We ran HSE06 on a Hf atom occupying an Al lattice site next to a Ti atom occupying an Al lattice site in w-AlN (charge 0, spin 1, about C1 symmetry, nucleus: N with 2 Al at 1.82 to 1.85 Å, 1 Hf at 2.02 Å and 1 Ti at 2.02 Å, 2.02 Å from the atom with the most spin) and found that its isotropic ¹⁴N hyperfine coupling a is -2.19 MHz, its axial ¹⁴N hyperfine coupling b (A∥ = a + 2b) is -0.95 MHz, its net spin on the atom (in its Voronoi cell) is 0.071 electrons, its net s spin on the atom (in its PAW sphere) is -0.001 electrons and its net p spin on the atom (in its PAW sphere) is 0.008 electrons.